Computed values

According to HSE06 on r2SCAN geometries, an O atom (bonded to 1 In, 1 Ga and 1 Zn; 3.28 Å from the defect) at interstitial H (charge +1; as a hydroxyl; nearest metals In at 2.8 Å, In at 2.8 Å, Ga at 2.8 Å, In at 2.9 Å and Ga at 2.9 Å) in InGaZnO4 in a low-density amorphous state at 4.75 g/cm³ (remark: such values missed their lab check; a learned potential made the glass) has an electric quadrupole coupling constant C_Q of the O-17 nucleus of 3.97 MHz.